| Formula | System | Method | Calculated smallest direct gap [eV] |
|---|---|---|---|
| CdI2-type nickel dioxide | shear strain of +4.5% between the [11-20] and [0001] directions | DFT (r2SCAN) | 1.446 |